Simulation summary

Crystal; Space group; Case; Functional; Result
orthorhombic LaPtSi2; Cmcm; -; r2SCAN meta-GGA; "elastic shear modulus 65 GPa; tensile modulus 166 GPa"
orthorhombic EuTa2WS6; Amm2; temperature: 300; Boltzmann equation in the hybrid HSE06; "mean relative phonon linewidth at 300 K (BTE, HSE06) 0.50 %; HSE06 BTE fraction of phonon thermal conductivity arising from intermode tunneling at 300 K 1.11 %"